Simulation summary

Crystal & Space group & Theory & Remark & Result \\
\hline
Zn$_{6}$TaSc$_{2}$ & P6/mmm, hexagonal & MACE-MPA-0 (machine-learned potential) & - & elastic constant C44 56.11 GPa; Poisson's ratio (Hill average) 0.224; longitudinal speed of sound in a polycrystal 4.825 km/s; transverse speed of sound in a polycrystal 2.876 km/s; elastic Debye temperature 374.1 K \\
Ti$_{3}$Zr$_{3}$Ge$_{2}$P & P$\bar{6}$2m, hexagonal & MACE-MPA-0 (machine-learned potential) & - & elastic constant C44 113.1 GPa; Poisson's ratio (Hill average) 0.246; longitudinal speed of sound in a polycrystal 6.484 km/s; transverse speed of sound in a polycrystal 3.762 km/s; elastic Debye temperature 478.7 K \\
SnRh$_{3}$CaGe & P$\bar{6}$m2, hexagonal & PET-OMat-S (machine-learned potential) & - & elastic constant C44 64.15 GPa; Poisson's ratio (Hill average) 0.304; longitudinal speed of sound in a polycrystal 4.881 km/s; transverse speed of sound in a polycrystal 2.590 km/s; elastic Debye temperature 322.8 K \\
Ga$_{3}$In$_{3}$Lu$_{2}$N$_{8}$ & P3m1, trigonal & PET-MAD-S 1.6 (machine-learned potential) & - & elastic constant C44 42.81 GPa; Poisson's ratio (Hill average) 0.334; longitudinal speed of sound in a polycrystal 5.454 km/s; transverse speed of sound in a polycrystal 2.726 km/s; elastic Debye temperature 375.9 K \\
Al$_{2}$Mg$_{2}$S$_{2}$Se$_{3}$ & P$\bar{3}$m1, trigonal & PET-MAD-S 1.6+D3(BJ) (machine-learned potential) & - & elastic constant C44 14.67 GPa; Poisson's ratio (Hill average) 0.265 \\
RhSrSi$_{3}$ & I4mm, tetragonal & PET-OMAD-S (machine-learned potential) & - & elastic constant C44 53.51 GPa; Poisson's ratio (Hill average) 0.309; longitudinal speed of sound in a polycrystal 5.461 km/s; transverse speed of sound in a polycrystal 2.870 km/s; elastic Debye temperature 366.5 K \\
InAl$_{4}$P$_{4}$Sb & I$\bar{4}$, tetragonal & PET-MAD-S 1.6 (machine-learned potential) & - & elastic constant C44 50.94 GPa; highest zone-centre vibration of the computed cell 415.3 cm⁻¹; energy of mixing from In5P4Sb and Al5P4Sb in the I-4 structure 6.759 meV/atom; Poisson's ratio (Hill average) 0.263; Vickers hardness (empirical estimate) 5.791 GPa; longitudinal speed of sound in a polycrystal 5.950 km/s \\
RuCoCaGe$_{2}$ & I$\bar{4}$m2, tetragonal & MACE-MPA-0 (machine-learned potential) & - & elastic constant C44 48.08 GPa; Poisson's ratio (Hill average) 0.283; longitudinal speed of sound in a polycrystal 4.903 km/s; transverse speed of sound in a polycrystal 2.699 km/s; elastic Debye temperature 344.3 K \\
SrBaKRbI$_{6}$ & R3, rhombohedral & MACE-MPA-0 (machine-learned potential) & - & elastic constant C44 5.05 GPa; highest zone-centre vibration of the computed cell 110.3 cm⁻¹; energy of mixing from K2BaSrI6 and Rb2BaSrI6 in the R3 structure 1.141 meV/atom; Poisson's ratio (Hill average) 0.364; longitudinal speed of sound in a polycrystal 2.321 km/s; transverse speed of sound in a polycrystal 1.072 km/s \\
CuScOTe & P4/nmm, tetragonal & PET-OMat-S (machine-learned potential) & - & elastic constant C44 11.48 GPa; Poisson's ratio (Hill average) 0.348; longitudinal speed of sound in a polycrystal 4.232 km/s; transverse speed of sound in a polycrystal 2.041 km/s; elastic Debye temperature 264.6 K \\
AcCsSe$_{2}$ & P6$_{3}$/mmc, hexagonal & SevenNet-l3i5+D3(BJ) (machine-learned potential) & - & elastic constant C44 16.58 GPa; transverse speed of sound in a polycrystal 1.560 km/s; elastic Debye temperature 155.8 K \\
Cd4ZnS5 & I-4m2 & PET-OMat-S+D3(BJ) (machine-learned potential) & - & elastic constant C44 26.23 GPa; Poisson's ratio (Hill average) 0.366; longitudinal speed of sound in a polycrystal 4.287 km/s; transverse speed of sound in a polycrystal 1.973 km/s; elastic Debye temperature 229.6 K \\
Cs$_{2}$B$_{2}$ZrO$_{6}$ & R$\bar{3}$m, rhombohedral & MACE-MPA-0 (machine-learned potential) & - & elastic constant C44 8.64 GPa; Poisson's ratio (Hill average) 0.232; longitudinal speed of sound in a polycrystal 4.059 km/s; transverse speed of sound in a polycrystal 2.399 km/s; elastic Debye temperature 303.0 K \\
Cd$_{2}$Cu$_{2}$Ba$_{3}$As$_{4}$ & P$\bar{3}$m1, trigonal & PBEsol & - & elastic constant C44 30.97 GPa; Poisson's ratio (Hill average) 0.251; longitudinal speed of sound in a polycrystal 3.962 km/s; transverse speed of sound in a polycrystal 2.285 km/s; elastic Debye temperature 257.5 K \\
GaIn$_{2}$NSb$_{2}$ & P3m1, trigonal & MACE-MPA-0 (machine-learned potential) & - & elastic constant C44 14.74 GPa; Poisson's ratio (Hill average) 0.379; longitudinal speed of sound in a polycrystal 3.523 km/s; transverse speed of sound in a polycrystal 1.553 km/s; elastic Debye temperature 174.6 K \\
GaBaCsCl$_{6}$ & P312, trigonal & MACE-MPA-0+D3(BJ) (machine-learned potential) & - & elastic constant C44 6.79 GPa; Poisson's ratio (Hill average) 0.350; longitudinal speed of sound in a polycrystal 2.616 km/s; transverse speed of sound in a polycrystal 1.256 km/s; elastic Debye temperature 126.4 K \\
AlSc3GaN5 & R3m & PET-OMat-S (machine-learned potential) & - & elastic constant C44 108.8 GPa; Poisson's ratio (Hill average) 0.239; longitudinal speed of sound in a polycrystal 8.757 km/s; transverse speed of sound in a polycrystal 5.126 km/s; elastic Debye temperature 771.1 K \\
BaPdZn2 & R-3m & PET-OMAD-S (machine-learned potential) & - & elastic constant C44 12.13 GPa; Poisson's ratio (Hill average) 0.344; longitudinal speed of sound in a polycrystal 3.318 km/s; transverse speed of sound in a polycrystal 1.619 km/s; elastic Debye temperature 189.4 K \\
SnGe$_{3}$Si$_{8}$ & P3m1, trigonal & PET-MAD-S 1.6 (machine-learned potential) & - & elastic constant C44 41.26 GPa; Poisson's ratio (Hill average) 0.251; Vickers hardness (empirical estimate) 6.988 GPa; longitudinal speed of sound in a polycrystal 6.258 km/s; transverse speed of sound in a polycrystal 3.611 km/s; elastic Debye temperature 426.7 K \\
SnNiO$_{3}$ & R3c, rhombohedral & PET-OMat-S (machine-learned potential) & not the ground state & elastic constant C44 88.50 GPa; Poisson's ratio (Hill average) 0.286; longitudinal speed of sound in a polycrystal 6.510 km/s; transverse speed of sound in a polycrystal 3.561 km/s; elastic Debye temperature 525.1 K \\
PtZrO$_{4}$ & I4$_{1}$md, tetragonal & SevenNet-l3i5 (machine-learned potential) & - & elastic constant C44 64.73 GPa; Poisson's ratio (Hill average) 0.367; longitudinal speed of sound in a polycrystal 6.090 km/s; transverse speed of sound in a polycrystal 2.789 km/s; elastic Debye temperature 403.7 K \\
Mg$_{3}$Si$_{2}$ & P4/mbm, tetragonal & PET-OMat-S (machine-learned potential) & - & elastic constant C44 23.11 GPa; Poisson's ratio (Hill average) 0.288; longitudinal speed of sound in a polycrystal 6.697 km/s; transverse speed of sound in a polycrystal 3.652 km/s; elastic Debye temperature 452.8 K \\
PbCsSb & R3m, rhombohedral & PET-OMat-S (machine-learned potential) & - & elastic constant C44 9.00 GPa; Poisson's ratio (Hill average) 0.308; longitudinal speed of sound in a polycrystal 2.200 km/s; transverse speed of sound in a polycrystal 1.158 km/s; elastic Debye temperature 108.2 K \\
Er2ScInO & P4/mmm & SevenNet-l3i5 (machine-learned potential) & - & elastic constant C44 45.97 GPa; Poisson's ratio (Hill average) 0.340; longitudinal speed of sound in a polycrystal 4.347 km/s; transverse speed of sound in a polycrystal 2.142 km/s; elastic Debye temperature 262.6 K \\
Hf2MoNi & P4/mmm & MACE-MPA-0 (machine-learned potential) & - & elastic constant C44 43.61 GPa; Poisson's ratio (Hill average) 0.320; longitudinal speed of sound in a polycrystal 4.152 km/s; transverse speed of sound in a polycrystal 2.136 km/s; elastic Debye temperature 275.1 K \\
Mo$_{2}$V & I4/mmm, tetragonal & PET-OMAD-S (machine-learned potential) & - & elastic constant C44 58.34 GPa; Poisson's ratio (Hill average) 0.348; longitudinal speed of sound in a polycrystal 6.017 km/s; transverse speed of sound in a polycrystal 2.904 km/s; elastic Debye temperature 398.8 K \\
AgCu2 & P63/mmc & MACE-MPA-0 (machine-learned potential) & - & elastic constant C44 32.32 GPa; Poisson's ratio (Hill average) 0.348; longitudinal speed of sound in a polycrystal 4.186 km/s; transverse speed of sound in a polycrystal 2.021 km/s; elastic Debye temperature 278.9 K \\
RhRbS$_{2}$ & R$\bar{3}$m, rhombohedral & SevenNet-0 (machine-learned potential) & - & elastic constant C44 24.67 GPa; Poisson's ratio (Hill average) 0.291; longitudinal speed of sound in a polycrystal 4.341 km/s; transverse speed of sound in a polycrystal 2.355 km/s; elastic Debye temperature 279.1 K \\
GePb$_{4}$C$_{4}$Sn & I$\bar{4}$, tetragonal & PET-OMAD-S (machine-learned potential) & - & elastic constant C44 50.40 GPa; highest zone-centre vibration of the computed cell 538.6 cm⁻¹; Poisson's ratio (Hill average) 0.291; longitudinal speed of sound in a polycrystal 3.884 km/s; transverse speed of sound in a polycrystal 2.108 km/s; elastic Debye temperature 258.7 K \\
Zn$_{2}$Zr$_{3}$Y$_{2}$ & R3m, rhombohedral & PET-MAD-S 1.6 (machine-learned potential) & - & elastic constant C44 20.89 GPa; Poisson's ratio (Hill average) 0.302; longitudinal speed of sound in a polycrystal 4.259 km/s; transverse speed of sound in a polycrystal 2.268 km/s; elastic Debye temperature 265.7 K \\
Ga$_{2}$In$_{3}$P$_{5}$ & I$\bar{4}$m2, tetragonal & PET-OMAD-S (machine-learned potential) & - & elastic constant C44 44.70 GPa; Poisson's ratio (Hill average) 0.288; Vickers hardness (empirical estimate) 5.185 GPa; longitudinal speed of sound in a polycrystal 5.022 km/s; transverse speed of sound in a polycrystal 2.741 km/s; elastic Debye temperature 319.1 K \\
Zn$_{5}$Cd$_{2}$S$_{7}$ & R3m, rhombohedral & Stillinger-Weber (force field) & - & elastic constant C44 26.84 GPa; Poisson's ratio (Hill average) 0.323; longitudinal speed of sound in a polycrystal 5.364 km/s; transverse speed of sound in a polycrystal 2.745 km/s; elastic Debye temperature 331.1 K \\